Q: What does PBE give for manganese at the cadmium position (Mn_Cd) in zincblende CdSe (F-43m, cubic) (x_Mn = 25%)?
A: The net magnetic moment of the simulation cell (spin only) is 5 Bohr magnetons and the largest atomic spin magnetic moment is 4.159 Bohr magnetons.

Task: estimate the PBEsol result for aluminum at the platinum position (Al_Pt) in a sheet of PtS2 (platinum sulfide) (x_Al = 8.33%) (remark: doubtful).
Answer: net magnetic moment of the simulation cell (spin only) 0.944 Bohr magnetons

Q: What does optB88-vdW give for K substituting for Ba in BaSrF4 (R-3m) (1 in 4) (remark: doubtful)?
A: The net magnetic moment of the simulation cell (spin only) is 1 Bohr magnetons.

Q: What does HSE06 give for arsenic at the sulfur position (As_S) (site 2 of 4) in trigonal Mo3S4Se4W (P3m1, trigonal) (x_As = 25%) (remark: doubtful)?
A: The net magnetic moment of the simulation cell (spin only) is 0.042 Bohr magnetons and the largest atomic spin magnetic moment is 0.036 Bohr magnetons.

Q: What does LDA give for oxygen at the nitrogen position (O_N) (next to 4 Al and 2 Sc) in tetragonal Sc3Al2N5 (scandium aluminum nitride) (I4/mmm, tetragonal) (x_O = 10%) (remark: doubtful)?
A: The net magnetic moment of the simulation cell (spin only) is 0.002 Bohr magnetons and the largest atomic spin magnetic moment is 0.000 Bohr magnetons.

Q: What does PBEsol give for a neutral oxygen monovacancy (V_O) (site 1 of 3) in orthorhombic HfTi3O8 (hafnium titanium oxide) (C222, orthorhombic) (36-atom supercell) (remark: doubtful: the moment doesn't fit the electron count, so bands are partly filled on this k-mesh)?
A: The net magnetic moment of the simulation cell (spin only) is 0.505 Bohr magnetons and the largest atomic spin magnetic moment is 0.102 Bohr magnetons.

Q: What does r2SCAN give for In substituting for Pt in vacancy-ordered double perovskite Cs2PtBr6 (Fm-3m) (1 in 4) (remark: doubtful)?
A: The net magnetic moment of the simulation cell (spin only) is 0.497 Bohr magnetons and the largest atomic spin magnetic moment is 0.035 Bohr magnetons.

Q: What does PBEsol give for a neutral germanium monovacancy (V_Ge) in phenacite-type Ge3N4 (28-atom supercell)?
A: The net magnetic moment of the simulation cell (spin only) is 4 Bohr magnetons.

Q: What does PBEsol give for a neutral arsenic monovacancy (V_As) (site 3 of 3) in triclinic AsGaInP (P1, triclinic) (24-atom supercell) (remark: doubtful)?
A: The net magnetic moment of the simulation cell (spin only) is 0.186 Bohr magnetons and the largest atomic spin magnetic moment is 0.029 Bohr magnetons.

Q: What does PBE+D3 give for neutral interstitial hydrogen (H_i) in tetragonal CsHgF3 (cesium mercury fluoride) (P4/mmm, tetragonal) (biaxial ε_∥ = +2% on (001), 30 atoms/cell)?
A: The net magnetic moment of the simulation cell (spin only) is 1 Bohr magnetons and the largest atomic spin magnetic moment is 0.893 Bohr magnetons.

Task: estimate the PBEsol result for Ti substituting for In (next to 4 Sb) in In2Al2AsSb3 (Pmm2) (25% Ti) (remark: doubtful: the moment doesn't fit the electron count, so bands are partly filled on this k-mesh).
Answer: net magnetic moment of the simulation cell (spin only) 0.875 Bohr magnetons and largest atomic spin magnetic moment 0.712 Bohr magnetons

Task: estimate the PBEsol result for copper at the zinc position (Cu_Zn) in tetragonal Cd2ZnTe3 (cadmium zinc telluride) (I-4m2, tetragonal) (1/5 substitution) (remark: doubtful).
Answer: net magnetic moment of the simulation cell (spin only) 0.239 Bohr magnetons and largest atomic spin magnetic moment 0.048 Bohr magnetons

Task: estimate the LDA result for Zn substituting for Al (next to 3 As and 1 P) in Al2PAs (R3m) (1 in 16) (remark: doubtful: the moment doesn't fit the electron count, so bands are partly filled on this k-mesh).
Answer: net magnetic moment of the simulation cell (spin only) 0.527 Bohr magnetons and largest atomic spin magnetic moment 0.048 Bohr magnetons

Task: estimate the r2SCAN result for barium at the cesium position (Ba_Cs) in cubic AgCsF6GaK (F-43m, cubic) (1/4 substitution) (remark: doubtful: the k-mesh, or the interpolation on it, may be too coarse).
Answer: net magnetic moment of the simulation cell (spin only) 0.113 Bohr magnetons and largest atomic spin magnetic moment 0.007 Bohr magnetons

Task: estimate the r2SCAN result for a neutral scandium monovacancy (V_Sc) in orthorhombic ScAlN2 (scandium aluminum nitride) (Pmn2_1, orthorhombic) (32-atom supercell).
Answer: net magnetic moment of the simulation cell (spin only) 3 Bohr magnetons and largest atomic spin magnetic moment 0.542 Bohr magnetons

Task: estimate the PBEsol result for zirconium at the niobium position (Zr_Nb) (site 1 of 2) in monoclinic KLiNb2O6 (potassium lithium niobium oxide) (C2, monoclinic) (1/6 substitution).
Answer: net magnetic moment of the simulation cell (spin only) 0.999 Bohr magnetons and largest atomic spin magnetic moment 0.394 Bohr magnetons

Q: What does PW91+U give for lead at the sodium position (Pb_Na) in monoclinic NaFeO2 (sodium iron oxide) (C2/m, monoclinic) (1/8 substitution)?
A: The net magnetic moment of the simulation cell (spin only) is 0.998 Bohr magnetons and the largest atomic spin magnetic moment is 4.196 Bohr magnetons.

Q: What does PBEsol give for a neutral aluminum monovacancy (V_Al) in jadeite (AlNaO6Si2) (C2/c, monoclinic) (40-atom supercell)?
A: The net magnetic moment of the simulation cell (spin only) is 3 Bohr magnetons and the largest atomic spin magnetic moment is 0.325 Bohr magnetons.

Task: estimate the r²SCAN+rVV10 result for arsenic at the tellurium position (As_Te) in a sheet of MoTe2 (molybdenum telluride) (x_As = 12.5%).
Answer: net magnetic moment of the simulation cell (spin only) 1 Bohr magnetons and largest atomic spin magnetic moment 0.249 Bohr magnetons

Task: estimate the PBEsol result for a neutral scandium monovacancy (V_Sc) (site 2 of 2) in orthorhombic Sc2In2AlN5 (scandium indium aluminum nitride) (Imm2, orthorhombic) (30-atom supercell) (remark: doubtful).
Answer: net magnetic moment of the simulation cell (spin only) 0.948 Bohr magnetons

Task: estimate the AM05 result for indium at the zinc position (In_Zn) in orthorhombic ZnGaAlO4 (zinc gallium aluminum oxide) (Imma, orthorhombic) (1/4 substitution) (remark: doubtful).
Answer: net magnetic moment of the simulation cell (spin only) 0.126 Bohr magnetons and largest atomic spin magnetic moment 0.036 Bohr magnetons

Task: estimate the mBJ result for a neutral magnesium monovacancy (V_Mg) (site 2 of 2) in trigonal Mg5ZnO6 (magnesium zinc oxide) (P31m, trigonal) (36-atom supercell).
Answer: net magnetic moment of the simulation cell (spin only) 2 Bohr magnetons and largest atomic spin magnetic moment 0.495 Bohr magnetons

Q: What does LDA give for a neutral zinc monovacancy (V_Zn) in trigonal N2SiZn (P3m1, trigonal) (biaxial ε_∥ = -0.75%, (0001) plane in the ordered lattice's basis, cell size 36 atoms) (remark: doubtful)?
A: The net magnetic moment of the simulation cell (spin only) is 0.187 Bohr magnetons and the largest atomic spin magnetic moment is 0.057 Bohr magnetons.

Q: What does PBE give for Fe substituting for Mo in a sheet of MoSe2 (25% Fe)?
A: The net magnetic moment of the simulation cell (spin only) is 2 Bohr magnetons and the largest atomic spin magnetic moment is 2.018 Bohr magnetons.